{"compound": "β-cristobalite SiO2", "space_group": "I-42d", "system": "-1.2% biaxial strain in the (100) plane", "method": "PET-MAD-S 1.6 (machine-learned potential)", "E(ε) − E(0) [meV/atom]": 1.362, "mean in-plane stress σ∥ (positive = tensile) [GPa]": -1.485}
{"compound": "V2CoIrSi2", "space_group": "P-4m2, #115", "system": "ε_[110] = -2%, uniaxial", "method": "r²SCAN", "E(ε) − E(0) [meV/atom]": 4.039, "tension-positive uniaxial stress [GPa]": -4.508}
{"compound": "SrCu2O3", "space_group": "Pmmn, #59", "system": "under biaxial strain of +1.6% in the (010) plane, other dimensions fixed", "method": "PET-MAD-S 1.6 (machine-learned potential)", "E(ε) − E(0) [meV/atom]": 4.457, "mean in-plane stress σ∥ (positive = tensile) [GPa]": 3.263}
{"compound": "Co3Ni4", "space_group": "I4/mmm", "system": "+0.8% uniaxial strain along [001]", "method": "MEAM (force field)", "E(ε) − E(0) [meV/atom]": 0.371, "tension-positive uniaxial stress [GPa]": 1.356}